DFT results

* cubic SrSn3Se4 (Pm-3m, cubic): HSE06 with spin-orbit coupling HSE06+SOC band gap 0.00 eV
* rhombohedral Bi2Sn3Te6 (R-3m, rhombohedral): HSE06 with spin-orbit coupling HSE06+SOC band gap 0.00 eV, signed inversion gap at the HSE06 level (positive if normal, negative if inverted) -0.55 eV
* Ca3Sn (Pm-3m): HSE06 with spin-orbit coupling HSE06+SOC band gap 0.00 eV, signed inversion gap at the HSE06 level (positive if normal, negative if inverted) -0.46 eV
* rhombohedral SrSn6 (R-3m, rhombohedral): HSE06 with spin-orbit coupling HSE06+SOC band gap 0.00 eV, signed inversion gap at the HSE06 level (positive if normal, negative if inverted) 0.11 eV